{"compound": "Mg2GaSbN4", "space_group": "Pc", "system": "start: r²SCAN", "method": "GW (G0W0 from r2SCAN)", "calculated energy gap [eV]": 3.29}
{"compound": "Ba16AgHf3O24", "space_group": "P-1", "method": "r2SCAN0", "remark": "the magnetic order is undecided", "highest magnetic moment on any atom [μ_B]": 0.35, "saturation magnetisation μ_0M_s [T]": 0.01}
{"compound": "La3YO6", "space_group": "Ibca", "method": "PBE0", "volume per atom [Å^3/atom]": 17.4}
{"compound": "Ti2Os3Si", "space_group": "Cmmm", "method": "DFT-PBEsol", "crystal density [g/cm^3]": 14.00, "energy relative to competing phases [meV atom⁻¹]": 19, "Fermi-level density of states [per eV per atom]": 0.12}
{"compound": "Li2MgSiSe4", "space_group": "I-4", "method": "DFT-r2SCAN", "interband spacing to the next-higher band at the electron band edge [eV]": 1.64, "smallest energy separation to the next band among states near the valence band maximum [eV]": 0.11, "effective hole mass mh* along the direction of smallest mass [mₑ]": 1.43, "hole effective mass in the heaviest direction [mₑ]": 2.16, "magnitude of the exchange splitting of the valence band edge [eV]": 0.00, "separation ΔE between the top valence band and the next lower band at the hole band edge [eV]": 0.24}
{"compound": "RbAu(OH)4", "space_group": "I222", "method": "DFT-HSE06", "calculated minimum vertical gap between the valence and conduction bands [eV]": 4.54}
{"compound": "Zr2AsSe", "space_group": "P63/mmc", "method": "DFT-r2SCAN", "volume per atom [Å^3/atom]": 20.7}
{"compound": "HfTi2O (130)", "space_group": "Cmmm", "method": "DFT-r2SCAN", "work function [eV]": 4.38}
{"compound": "Na2CdO2", "space_group": "C2/c", "method": "DFT-r2SCAN", "net spin moment [μB per atom]": 0.00}
{"compound": "Cs2Cd3Te4 (123)", "space_group": "Ibam", "method": "r2SCAN+rVV10", "surface energy per unit area [J/m^2]": 0.31}
{"compound": "TiW2C3", "space_group": "P63/mmc", "method": "DFT-r2SCAN", "formation energy per atom [eV/atom]": -0.48}
{"compound": "GeS2", "space_group": "I41/a", "method": "DFT-HSE06", "calculated energy gap [eV]": 3.93, "measured": "GeS2 (amorphous): optical gap 3.2 eV (298 K, approximate)"}
{"compound": "Mg3Co2Ge", "space_group": "Fd-3m", "method": "DFT-r2SCAN", "net spin moment [μB per atom]": 0.00}
{"compound": "Cs2NiO2", "space_group": "I4/mmm", "method": "r2SCAN+rVV10", "calculated energy gap [eV]": 2.15}
{"compound": "Ag2CdSnSe2S2", "space_group": "C2", "method": "DFT-HSE06", "calculated minimum vertical gap between the valence and conduction bands [eV]": 1.20}
{"compound": "FeNiP (100)", "space_group": "Pnma", "system": "slab: large", "method": "DFT-r2SCAN", "adsorption energy E_ads of F at the r2SCAN level [eV]": -1.10}